Simulation summary

Crystal  Space group  Case  Theory  Remark  Zr-91 spin-dipolar hyperfine constant A_dip (A∥ = A_iso + 2A_dip) [MHz]
monoclinic ZrO2  P21/c  F on O's site next to Ga on Zr's site, charge +1, spin 1/2, on the O site with 3 Zr at a mean 2.09 Å, about C1 symmetry, nucleus: Zr with 7 O at 2.03 to 2.30 Å, 2.3 Å from the atom with the most spin  PBEsol on HSE06 geometries  a lower, rearranged state exists; the isotropic part lacks core polarization  0.32